At the r2SCAN level, C on O's site next to interstitial H in monoclinic HfO2 (P21/c) (on the O site with 3 Hf neighbours at a mean 2.08 Å, net spin 0 μB at charge +1 and 1 μB at charge 0) (remark: it has rearranged away from the named sites; a lower electronic state was found; one charge is never the lowest (negative U); the host also self-traps holes; such energies were too low in their lab check) shows a vertical photoluminescence energy for hole capture at charge 0 of 0.21 eV. According to DD-r2SCAN, Rh in an interstitial position in β-silicon nitride (total magnetic moment 1 μB for q = 0 and 0 μB for q = -1) (remark: such values missed their lab check) has a vertical transition energy for radiative electron capture, initial charge state 0 of 1.02 eV, an E_abs for electron photoemission to the conduction band from q = -1 (vertical) of 3.36 eV, a vertical photoluminescence energy for hole capture at charge -1 of 3.59 eV and a vertical hole photoionization energy of the defect in charge state 0 of 5.93 eV.